Compound & System & Theory & Remark & Energy of formation at the most favourable site as a hydroxyl group with two neighbouring trapped electrons (charge -1) [eV] \\
\hline
low-density amorphous InGaZnO₄ (mass density 4.75 g/cm³) containing an H_i defect & number of atoms: 168, sample index: 1, Fermi level: CBM, reference: ½H₂ & HISS & a learned potential made the glass; not checked against measurements; includes a lasting rearrangement of the glass & -0.41 \\